Calculated properties

Formula, Space group, Case, Method, Remark, Result
orthorhombic Co2PtNi4, No. 44, -, WC, -, density of states within about 0.2 eV of the Fermi energy 1.153 states/eV per atom; spin polarization ratio near the Fermi energy -70.79 %; largest on-site spin moment 1.753 Bohr magnetons
monoclinic Cd5HgO6, No. 12, "gold atom occupying a cadmium lattice site (site 2 of 3), 1 in every 15 substituted", r²SCAN+SOC, doubtful: it includes the strain energy of another functional's geometry, substitutional energy 3.23 eV